Simulation summary

tetragonal Li2TlAlSe4 (#82) | PBEsol+D3(BJ) | V/N: 23.9 A^3/atom
NaBrF2 (P63/mmc), at 4 GPa | HSE06 | V/N: 16.5 A^3/atom
SrCa3Sn2O8 (Pm) | MS0 | V/N: 13.7 A^3/atom
cubic Fe7Pd (#229) | SevenNet-0 (machine-learned potential) | V/N: 12.1 A^3/atom
ScInO2ClBr (Pmm2) | HSE06+D3(BJ) | V/N: 19.3 A^3/atom
cubic ordered BaTe0.75S0.25 (#221) | PBEsol | V/N: 39.6 A^3/atom
Cu2InGaTe4 (I-4) | PBEsol | V/N: 29.4 A^3/atom
GaSb, ε_biax = -2% in the (001) plane | r2SCAN | V/N: 28.1 A^3/atom